First-principles data

Crystal; Symmetry; Case; Functional; Surface energy [J/m²]
antifluorite Mg2Sn (111); #225; 7.8-Å-thick slab; PET-OMat-S (machine-learned potential); 0.43
RuNiSi4 (101); #123; 9.5-Å-thick slab; r²SCAN+rVV10; 1.53